Simulation summary

Li2In2SiS6 (Cc) by hybrid DFT (HSE06) => calculated widest gap near the Fermi level 3.297 eV, calculated gap between filled and empty levels 3.297 eV [experiment: band gap 3.61 eV]
Cd3O2S (Cc), (010) surface, 11.3 Å film by AM05 => ionization potential 5.8 eV
YRh2Ga2 (P4/nmm), (100) surface, 8.4 Å film by BEEF-vdW => work function 4.1 eV
N3 P1 Zn2 (No. 36), Sn<sub>Zn</sub> center, 1 out of 12 by hybrid DFT (HSE06) => substitution energy 4.1 eV
CuAl2-type FeSn<sub>2</sub>, Ti<sub>Fe</sub> center, 12.5% Ti doping by DFT (r2SCAN) (remark: not the ground state) => density of states within about 0.4 eV of the Fermi level 0.537 states/eV per atom, spin polarisation near the Fermi level -20.37 %, net spin moment of the cell 14.5 μB, largest spin moment on one atom 2.621 μB
TaCl3Br (Immm), neutral Br interstitial, 30-atom cell, from the pure elements by HSE06+D3(BJ) (remark: doubtful: it includes the strain energy of another functional's geometry) => formation energy 1.1 eV
(100) Fe4 Ni1 Pt4 surface (No. 139), 12.1 Å thick by DFT-PBEsol => work function 4.9 eV
Co1 Ru5 (No. 164), Ni<sub>Co</sub> center, 25% Ni doping by DFT-PBEsol => lattice constant a 2.673 Å, lattice constant c 25.02 Å, mean distance from the doped site to its 12 nearest neighbours 2.614 Å, change in volume per atom 0.110 %
Ba1 Cu1 Pt1 (No. 187), La<sub>Ba</sub> center, 1 out of 8 by DFT (r2SCAN) => lattice constant a 4.363 Å, lattice constant c 4.415 Å, mean distance from the doped site to its 12 nearest neighbours 3.279 Å, change in volume per atom -1.648 %
Al2 Ba1 S4, (100) slab, ~8 Å thick, indexed on the ordered crystal's axes, outermost S replaced by O by DFT-PBEsol => mean distance to the nearest neighbour 2.122 Å, height between the outermost atoms 5.503 Å, distance from a replaced site to the nearest atom of the rest of the film 1.784 Å
(010) B2 Mo1 Sc1 surface (No. 38), 9.7 Å thick by DFT-PBEsol => surface energy 3.4 J/m²
(001) Sn1 V1 surface (No. 139), 14.8 Å thick by rSCAN => work function 4.5 eV
Cd5 Hg1 Mg1 Te7 (No. 1) by HISS => calculated widest gap near the Fermi level 1.772 eV, calculated gap between filled and empty levels 1.772 eV
Ag8 Cu1 (No. 12) by SevenNet-0 (machine-learned potential) => lowest optical phonon at the zone centre (negative if imaginary) 40.67 cm⁻¹
Ba1 Cu2 F2 S2 Sr1 (No. 99), V<sub>S</sub>[0] center (site 2 of 2), vs. pure elements, 32 atoms/cell by WC (remark: doubtful: it includes the strain energy of another functional's geometry) => formation energy 3.8 eV
Rh3 V1 Y2 (No. 166) by PET-OMAD-S (machine-learned potential) => volume 17 Å³ per atom